Calculated properties

[PBE0-D3(BJ)//ωB97X-D3(BJ)] gas-phase ion-pair formation e⁻ + ZrPhCl3 → ZrCl3⁻ + Ph⁺ + e⁻ (remark: not checked against measurements; a ground state's spin is unsure): thermochemical threshold energy at 0 K = 10.32 eV
[r2SCAN-D4//ωB97X-D3(BJ)] gas-phase dissociative electron attachment e⁻ + ZrCpF3 → ZrCpF2⁻ + F (remark: not checked against measurements): thermochemical threshold energy at 0 K = 6.08 eV
[r2SCAN-D4//ωB97X-D3(BJ)] the gas-phase ion-pair formation e⁻ + SbClBr2 → SbBr2⁺ + Cl⁻ + e⁻ (remark: not checked against measurements): thermochemical threshold energy at 0 K = 7.84 eV
[ωB97M-V//ωB97X-D3(BJ)] the gas-phase dissociative ionization e⁻ + GeCl3(OEt) → GeCl2(OEt) + Cl⁺ + 2 e⁻ (remark: not checked against measurements): thermochemical threshold energy at 0 K = 16.86 eV
[B2GP-PLYP-D3(BJ)//ωB97X-D3(BJ)] electron-induced dipolar dissociation of gaseous YH2(NH2) into YH2⁺ and NH2⁻ (remark: not checked against measurements): thermochemical threshold energy at 0 K = 9.91 eV
[r2SCAN-D4//ωB97X-D3(BJ)] gas-phase dissociative electron attachment e⁻ + Si(NEt2)(OMe)3 → Si(NEt2)(OMe)2 + OCH3⁻ (remark: not checked against measurements): thermochemical threshold energy at 0 K = 3.50 eV
[r2SCAN-D4//ωB97X-D3(BJ)] dissociative electron capture by gaseous PH2Cl to give PH2⁻ and atomic chlorine (remark: not checked against measurements): thermochemical threshold energy at 0 K = 2.12 eV
[CCSD(T)//ωB97X-D3(BJ)] the gas-phase dissociative electron attachment e⁻ + SnH3(tBu) → SnH3⁻ + tBu (remark: not checked against measurements): thermochemical threshold energy at 0 K = 0.71 eV